Simulation summary

Compound	Space group	Case	Method	Remark	Fermi-contact hyperfine coupling a for silicon-29 [MHz]	²⁹Si anisotropic hyperfine parameter b (with A∥ = a + 2b) [MHz]
diamond cubic Si	Fd-3m, No. 227	B_Si–Cr_i center, charge +1, spin 2, about Cs symmetry, nucleus: Si with 4 Si at 2.36 to 2.42 Å and 1 Cr at 2.82 Å, 2.82 Å from the atom with the most spin, mean of 2 alike	r2SCAN on HSE06 geometries	the isotropic part lacks core polarization	-1.80	-1.79